Calculated properties

the reaction Mo((CH3)3CN)2(N(CH3)2)2(g) + 2 SiH2I2(g) → MoSi2(s) + 2 CH3C(CH2)CH3(g) + 2 CH3NCH2(g) + 4 H2(g) + 2 I2(g) + N2(g) was studied in r²SCAN+rVV10//rev-vdW-DF2 (remark: this method missed its lab check, putting depositions too far uphill), where its electronic reaction energy equals 5.53 eV, its reaction free energy with each gas at 1 bar (200 °C) equals -0.41 eV, its reaction free energy with each gas at 1 bar (300 °C) equals -1.47 eV and its reaction free energy with each gas at 1 bar (400 °C) equals -2.53 eV.
Within RPBE, a single iron atom on the TiN(111) surface capped by a full NH monolayer at the lattice sites of the next nitrogen layer (remark: the same calculation in r2SCAN+rVV10 missed its lab check on metal adatoms; an idealized termination) is found to have an adsorption energy from the free atom (negative if bound) of -2.319 eV.